DFT results

Calculations on one aluminum and one fluorine atom with their lattice sites swapped in α-AlF3 (space group R-3c) (charge: 0) with DFT-r2SCAN (remark: ends as another defect, in which an exchanged atom lies far from the site that it was given) yield a site-exchange energy for two neighboring atoms of 8.05 eV.
With DFT-HSE06, we obtain for an Al2Ge2O7(001) slab (space group P21/c) (top layer half a layer of O, then O, from the bulk band edges) an ionization potential of 9.83 eV.
Calculations on Si substituting for Ge complexed with Si substituting for Ge in rutile GeO2 (space group P42/mnm) with DFT-HSE06 (remark: shallow levels aren't counted) yield a stable charge state for all Fermi levels in the gap of 0 e.
Calculations on a BaLaO(100) slab (space group P4/nmm) (top layer half a layer of BaLaO, then BaLaO) with r²SCAN+rVV10 yield a surface energy γ of 0.60 J m⁻².
Calculations on the (110) facet of austenite (Fe) (top layer Fe, then Fe) with DFT-r2SCAN yield a surface energy γ of 2.38 J m⁻². In the lab, Fe (γ, Fm-3m) shows a mean surface energy of 2.1 J/m² (polycrystal).
Calculations on Si vacancy in chalcopyrite ZnSiP2 (space group I-42d) (in the growth that favours it most) with r²SCAN with HSE06 band edges (remark: further charges may be stable) yield a formation energy for EF in the middle of the band gap of 2.55 eV.
With DFT-r2SCAN, we obtain for Sr2AlSbO6 (space group Fm-3m) a theoretical Eg of 3.14 eV.
With DFT-HSE06, we obtain for Li on Al's site next to Li on Al's site in wurtzite AlN (space group P63mc) (remark: the host may rearrange around Li_Al–Li_Al(0); Li_Al–Li_Al can rearrange into a lower defect) a binding energy of the complex ((Li_Al-Li_Al)^{0} from Li_Al^{0} + Li_Al^{0}, isolated defects minus complex) of 1.01 eV.
Calculations on the (10-11) surface of ScTa4C5 (space group R-3m) (ending in C over Ta, C, Sc and Ta) with DFT-r2SCAN yield a WF of 4.80 eV.
Calculations on a Zr6NiBi2(10-10) slab (space group P-62m) (top layer Zr, then Bi) with DFT-r2SCAN yield a Zr surface-atom displacement along the outward normal, referenced to the slab center of -0.39 Å.
Calculations on a perovskite SrHfS3(100) slab (space group Pnma) (top layer 2 S, then Sr) with DFT-r2SCAN yield a surface energy γ of 0.66 J m⁻².
With r²SCAN+U, we obtain for the (210) surface of TiGeVO6 (space group P42nm) (ending in 3 O over TiGeV, from the bulk band edges) an electron affinity of 5.43 eV.